Computed values

HSE06 (relaxed in HSE06) run on amorphous InGaZnO4 with one O atom replaced by F, O site originally coordinated by Zn (1.91 Å) and three In (2.09, 2.18 and 2.27 Å) (remark: a learned potential made the glass; not checked against measurements; one site in one model) finished: Fermi level, counted upwards from the conduction band minimum, at which the ion takes two electrons and parts into a neutral O vacancy and a distant ion (charge +1) = 0.20 eV
DD-PBE0 run on F on O's site in amorphous In-Ga-Zn oxide (In:Ga:Zn = 5:1:6), at an O site originally bonded to In at 1.99 Å, In at 2.19 Å, In at 2.20 Å, In at 2.24 Å (remark: a learned potential made the glass; not checked against measurements; one site in one model) finished: Fermi level, counted upwards from the conduction band minimum, at which the ion takes two electrons and parts into a neutral O vacancy and a distant ion (charge +1) = -0.23 eV
r2SCAN run on fluorine substituting for oxygen in amorphous indium gallium zinc oxide (In:Ga:Zn = 3:2:1), site: O, original bond lengths: O–Ga 1.88 and 1.89 Å, O–In 2.25 and 2.29 Å (remark: a learned potential made the glass; not checked against measurements; one site in one model) finished: Fermi level, counted upwards from the conduction band minimum, at which the ion takes two electrons and parts into a neutral O vacancy and a distant ion (charge +1) = 0.81 eV
HSE06 run on fluorine substituting for oxygen in amorphous indium gallium zinc oxide (In:Ga:Zn = 1:3:2), on a threefold-coordinated O site with Ga (1.82, 1.83 Å) and Zn (1.99 Å) neighbors in the pristine host (remark: a learned potential made the glass; not checked against measurements; one site in one model) finished: Fermi level, counted upwards from the conduction band minimum, at which the ion takes two electrons and parts into a neutral O vacancy and a distant ion (charge +1) = -0.06 eV
HSE06 run on F_O defect in a-In-Zn-O (In/Zn = 2/1), in place of an O atom that had three In nearest neighbors at 2.05, 2.11 and 2.13 Å (remark: a learned potential made the glass; not checked against measurements; one site in one model; includes a lasting rearrangement of the glass) finished: Fermi level, counted upwards from the conduction band minimum, at which the ion takes two electrons and parts into a neutral O vacancy and a distant ion (charge +1) = 0.79 eV
HISS run on F on O's site in amorphous Ga2O3, at an O site originally bonded to Ga at 1.86 Å, Ga at 1.86 Å, Ga at 1.91 Å (remark: a learned potential made the glass; not checked against measurements; one site in one model) finished: Fermi level, counted upwards from the conduction band minimum, at which the ion takes two electrons and parts into a neutral O vacancy and a distant ion (charge +1) = -0.72 eV
HSE06 run on F_O defect in a-In-Ga-O (In/Ga = 3/1), site average (remark: a learned potential made the glass; not checked against measurements; the sites that gave a value needn't be typical; some of the neutral vacancies are shallow in r2SCAN, and may ionise in a larger cell) finished: Fermi level, counted upwards from the conduction band minimum, at which the ion takes two electrons and parts into a neutral O vacancy and a distant ion (charge +1) = 0.96 eV